- amorphous In-Ga oxide (In:Ga = 1:2), Ga atom (bonded to 4 O; 3.72 Å from the defect) at an O vacancy (charge +2; the missing O was bonded to 1 In and 2 Ga; nearest metals Ga at 2.0 Å, Ga at 2.3 Å, In at 2.5 Å, Ga at 2.9 Å and Ga at 3.1 Å): r²SCAN (remark: such values missed their lab check; a learned potential made the glass) quadrupole coupling C_Q of ⁷¹Ga -29.0 MHz, field-gradient asymmetry η 0.67